First-principles data

pristine Si–Co–Si trilayer-terminated CoSi2(111), reaction BuSH → C4H8* + HS* + H* (in which further bonds part too; BuSH = butanethiol), lateral cell area: 1.10 nm² by optB88-vdW//r2SCAN+rVV10 (remark: not checked against measurements; other bonds change too) => reaction energy to the adsorbed products, relative to the separated reactants -1.23 eV
gas-phase dissociative ionization e⁻ + MoMeCl2 → MoCl2 + CH3⁺ + 2 e⁻ by PBE0-D3(BJ)//ωB97X-D3(BJ) (remark: not checked against measurements) => thermodynamic threshold energy at 0 K 12.45 eV
aqueous cleavage of the P-O bond of [PH(O)2-OCH2CH3]⁻ by OH⁻, 3 additional explicit water molecules, 1 M etchant, associative mechanism by ωB97M-V/C-PCM//B3LYP-D4 (remark: this method missed its lab check; in ωB97M-V/SMD it lies below a neighboring minimum, so is no barrier from that side; continuum solvation is poor at so high a charge) => relative Gibbs energy of TS1 (P-O formation, 25 °C, separated reactants taken as zero) 129.1 kJ mol⁻¹, relative Gibbs energy of TS2 (P-O cleavage and H transfer, 25 °C, separated reactants = 0) 125.4 kJ mol⁻¹
amorphous InGaZnO4, Ga atom (bonded to 4 O; 3.44 Å from the defect) at an O vacancy holding two H (charge +2; as one H on metal and a hydroxyl; the missing O was bonded to 1 In, 1 Ga and 1 Zn; nearest metals Ga at 1.8 Å, In at 2.4 Å, Zn at 2.5 Å, Zn at 3.0 Å and Ga at 3.6 Å) by r2SCAN (remark: not checked against measurements; a learned potential made the glass; without the cell's charged background, about 0.2 eV higher per unit of positive charge; with the core hole its sign may differ) => initial-state Ga 1s binding energy relative to the average for gallium in the defect-free film 0.03 eV, change in the atom's initial-state Ga 1s binding energy on introducing the defect 0.16 eV
Si30C10O55H30 model of organosilicate glass (SiCOH) with a methyl-to-silicon ratio of 1:3, one N2 molecule, closest guest–host pair N···H at 2.47 Å, in one cell's bottleneck centred 1.34 Å from the nearest atom of the glass without the guest by rev-vdW-DF2 on r2SCAN+rVV10 geometries (remark: not checked against measurements; the glass is a bond-switching model; a structure isn't fully relaxed) => ETS − E_min for diffusion (TS: highest point of the easiest path through the glass, min: lowest-energy site) 0.92 eV
alpha-Al2O3 (space group R-3c), Ca on Al's site, in its lowest form at each charge by HSE06 (remark: the supercell may bias an open shell's anisotropy; not checked against measurements) => dE_f/dε_∥ ((001) biaxial strain, tension positive, charge state +1, EF = E_VBM) -253 meV/%, strain derivative of the defect formation energy for uniaxial stress along [100] (tensile strain positive), charge state +1, EF at the VBM, minimum over defect orientations -109 meV/%, maximum strain derivative of the defect formation energy over orientations, uniaxial tension along [100], charge state +1, Fermi level at the VBM -54 meV/%
(111) surface of rhodium covered by one quarter of a monolayer of oxygen by PBEsol (remark: the added element's arrangement is assumed) => d-band centroid of outermost-layer Rh measured from the Fermi level -1.96 eV
the gas-phase dissociative ionization e⁻ + SiF3(dmae) → SiF2(dmae) + F⁺ + 2 e⁻, dmae: 2-dimethylaminoethoxo by ωB97M-V//ωB97X-D3(BJ) (remark: not checked against measurements) => thermodynamic threshold energy at 0 K 24.32 eV
wet-chemical step in which aqueous OH⁻ breaks the Si-Cl bond on post-halogen-etch silicon (modeled as the cluster SiH2(SiH3)-Cl), direct reaction in 1 M etchant without forming an adduct, 3 extra explicit solvent waters by r2SCAN-D4/SMD//B3LYP-D4 (remark: this method missed its lab check) => reactant-complex free energy at 25 °C, referenced to the free reactants 28.3 kJ mol⁻¹, G(product complex) − G(separated reactants) at 25 °C -86.1 kJ mol⁻¹
reaction Sn(SH)2(g) → Sn(SH)(g) + SH(g) by B2GP-PLYP-D3(BJ)//ωB97X-D3(BJ) (remark: not checked against measurements) => BDE at 0 K 3.11 eV
regular Si-Si bond site near the interface in model 3 of the SiO2/Si(001) stack, 1.6 Å into the Si from interface 1, total charge 0, reaction: Si-Si + HF → Si-F + H-Si by r2SCAN+rVV10 (remark: one path at one site in one model; an end point may not be fully relaxed; not checked against measurements) => initial-state energy, EIS, with the lone neutral site and HF in the gas phase as the energy zero -0.35 eV, energy of the transition state with respect to the neutral site plus free HF 1.43 eV, final-state energy, EFS, with the bare neutral site and HF in the gas phase as the energy zero -0.59 eV
a-SiO2 with a surface OH coverage of 4.1 per nm², reaction O-H* + HfCl4 → O-HfCl3* + HCl at a full inhibitor layer of butylphosphonic acid (bound by BuPO3H2 + OH* → PC4H10O3* + H2O; 3.4 per nm²), lateral cell area: 1.45 nm² by HSE06-D3(BJ)//r2SCAN+rVV10 (remark: not checked against measurements; an unconfirmed saddle; one patch of a glass that a learned potential made; the slab has a lower form) => TS energy relative to separated reactants 0.54 eV, ETS − EIS, with the adsorbed state as initial state (IS) 2.56 eV, ETS(inhibited) − ETS(uninhibited), each at its best site 1.27 eV
amorphous GaZnO_x (Ga/Zn = 1/2), O atom (bonded to 4 Zn; 3.73 Å from the defect) at an O vacancy holding one H (charge -1; as H on metal; the missing O was bonded to 2 Ga and 1 Zn; nearest metals Zn at 1.6 Å, Ga at 1.8 Å, Zn at 3.0 Å, Ga at 3.2 Å and Zn at 3.3 Å) by r2SCAN (remark: such values missed their lab check; a learned potential made the glass; metals trap two of the electrons, and in HSE06 such forms are almost never as stable as charge +1) => NQCC C_Q for ¹⁷O -1.89 MHz, asymmetry parameter of the nuclear quadrupole interaction 0.23
TaN (space group #187), WC-type, uniaxial compression along [0001], other stress components relaxed by r2SCAN (remark: past the first instability in r2SCAN) => lateral strain normal to both the load axis and [2-1-10] at 22% axial compression 6.2 %, lateral strain normal to both the load axis and [2-1-10] at 24% axial compression 7.3 %, lateral strain normal to both the load axis and [2-1-10] at 25% axial compression 8.6 %, lateral strain normal to both the load axis and [2-1-10] at 25.5% axial compression 9.5 %, lateral strain normal to both the load axis and [2-1-10] at 26% axial compression 11.0 %
amorphous InGaO_x (In/Ga = 3/1), In atom (bonded to 6 O; 3.13 Å from the defect) at interstitial H (charge -1; as H on metal; nearest metals In at 1.9 Å, In at 2.0 Å, Ga at 3.0 Å, In at 3.1 Å and In at 3.4 Å) by r2SCAN (remark: such values missed their lab check, which had only other elements; a learned potential made the glass; usually not the lowest form at this charge; includes a lasting rearrangement of the glass) => indium-115 quadrupolar coupling C_Q -123 MHz, asymmetry parameter of the nuclear quadrupole interaction 0.44
the reactant complex of the gas-phase abstraction Ir(acac)(cod) + OH → Ir(CH3C(O)CHC(CH2)O)(cod) + H2O, doublet; acac: acetylacetonate, cod: 1,5-cyclooctadiene by PW6B95-D3(BJ)//ωB97X-D3(BJ) (remark: not checked against measurements) => relative enthalpy ΔH at 298 K (isolated reactants taken as zero) -146.8 kJ mol⁻¹